DFT results

Task: estimate the transition-state theory on r2SCAN+rVV10 (no better than guessing on published processes) result for the initial uptake of tricarbonyl(trimethylenemethane)ruthenium after the inhibitor butanal (100 Pa; a layer with a one-molecule gap in each cell wherever it stays) on clean TiN(100) vs. amorphous Si3N4 (4.3 NH2/nm², 4.3 NH/nm²) (precursor at 10 Pa) (remark: this method missed its lab check on sticking probabilities; first steps on ideal surfaces, not a film's selectivity; one patch of a glass that a learned potential made; the limits are for a further step that takes 1 s or no time; the slab has a lower form; this approach missed its lab check on selectivity; uptake on TiN(100) is rough).
Answer: log₁₀ of uptake rate on TiN(100) over Si3N4 (lower limit, 150 °C) -17.8, log₁₀ of uptake rate on TiN(100) over Si3N4 (lower limit, 250 °C) -14.8, log₁₀ of uptake rate on TiN(100) over Si3N4 (lower limit, 350 °C) -12.7, upper estimate of the log10 relative uptake rate, TiN (100) versus Si3N4, at 150 °C -13.8, upper estimate of the log10 relative uptake rate, TiN (100) versus Si3N4, at 250 °C -9.7 and upper estimate of the log10 relative uptake rate, TiN (100) versus Si3N4, at 350 °C -8.5